At the r2SCAN meta-GGA level, tetragonal ZnNi(CN)$_4$ in P4$_2$/mcm shows an E$_f$ of 0.17 eV/atom.
At the PET-OMat corrected by r2SCAN level, zircon-type SmAsO$_4$ (temperature: 1200) shows a thermal expansion anisotropy (α$_{max}$ − α$_{min}$ along the cell axes) from 300 K to 1200 K in MD with a DFT-corrected potential of 3.6 10⁻⁶/K and an absolute value of the average linear CTE (300–1200 K) of 6.2 10⁻⁶/K.
At the PBEsol+DMFT at 600 K, paramagnetic level, monoclinic MgMn$_2$Cl$_6$ in C2/m (double counting: following, kelvin: 600) shows a largest persistent on-site moment along one axis in the paramagnetic DMFT solution of 4.9 μ_B and a largest single-axis instantaneous local moment from dynamical mean-field theory of 4.87 μ_B.
At the r2SCAN meta-GGA level, Sr2CuTeO6 in I4/m shows a computed minimum direct band gap of 1.30 eV.
According to r2SCAN+rVV10, cubic Ca$_3$SbCl$_9$ in Pm-3m has an E$_f$ of -2.10 eV/atom.
According to r2SCAN meta-GGA, orthorhombic CsLaHgTe$_3$ in Cmcm has a V/N of 40.6 A^3/atom.
At the HSE06 hybrid DFT level, tetragonal BaSr$_2$Br$_6$ in I4/mmm shows a computed bandgap energy of 5.38 eV.
According to r2SCAN+U, monoclinic FeO$_2$ in P2/c has a largest atom-resolved magnetic moment of 3.83 μ_B, a J$_s$ of 0.00 T and an E(lowest non-FM order) − E(FM) of -7 meV per magnetic atom.